Calculated properties

WO2 in P63/mmc, neutral W interstitial, 24-atom cell; DFT (LDA); net spin magnetisation per cell: 0.000 Bohr magnetons; largest local magnetic moment (spin contribution): 0.001 Bohr magnetons
antifluorite K2O in Fm-3m, neutral K vacancy, 48-atom cell; DFT-PBE; net spin magnetisation per cell: 0.999 Bohr magnetons; largest local magnetic moment (spin contribution): 0.089 Bohr magnetons
rock-salt CsF, neutral missing F atom, 32-atom supercell; DFT (LDA) (remark: doubtful); net spin magnetisation per cell: 0.000 Bohr magnetons; largest local magnetic moment (spin contribution): 0.000 Bohr magnetons
CoCr2O4 in I41/amd, Mn substituting for Co, 1 in 4; DFT-PBEsol; net spin magnetisation per cell: 9.999 Bohr magnetons; largest local magnetic moment (spin contribution): 4.147 Bohr magnetons
CoC2N2S2 in C2/m, No. 12, neutral missing Co atom, 28-atom supercell; rVV10; net spin magnetisation per cell: 1 Bohr magnetons; largest local magnetic moment (spin contribution): 0.417 Bohr magnetons
HfO2 in Pca2_1, No. 29, O-site P (3-fold site), site fraction 1/16; PBE+rVV10L; net spin magnetisation per cell: 0.998 Bohr magnetons; largest local magnetic moment (spin contribution): 0.317 Bohr magnetons
CsI in Fm-3m, No. 225, neutral missing I atom, 32-atom supercell; PBEsol+D3(BJ); net spin magnetisation per cell: 0.959 Bohr magnetons; largest local magnetic moment (spin contribution): 0.006 Bohr magnetons
GaAlN2 in P3m1, No. 156, neutral Al self-interstitial, 36-atom supercell; DFT (r2SCAN); net spin magnetisation per cell: 1 Bohr magnetons; largest local magnetic moment (spin contribution): 0.170 Bohr magnetons